{"compound": "a shorted capacitor of polar (Pca21) Hf0.5Zr0.5O2 (111) between Pt(111) electrodes", "system": "6 cation planes thick, ordered alloy, fcc Pt strained to fit the film, abrupt single-domain model, polarization counted from cubic fluorite, with 1/2 O removed and 1/2 N added for each outermost cation at its top interface, polarized away from the top interface", "method": "RPBE on r2SCAN+rVV10 geometries", "remark": "not checked against measurements", "out-of-plane electric field in the film (negative when opposite to the polarization) [MV/cm]": 1.6}
{"compound": "SiO2/GaN system (polar GaN orientations)", "system": "O atom (bonded to 1 Cl at 1.73 Å, 1 Si at 1.76 Å and 1 Ga at 2.15 Å; bonded to the added Cl; 1.3 Å into the amorphous SiO2 from the interface at the Ga face (0001) of GaN) at a Ga dangling bond (backed by three N) with added Cl (charge +2; 0.1 Å into the amorphous SiO2 from the interface at the Ga face (0001) of GaN) in a stack", "method": "HSE06", "remark": "one small model of the interface; the passivant doesn't stay bonded at the defect; the defect has rebonded away from its first site", "ground-state IAO charge of O [e]": -0.63}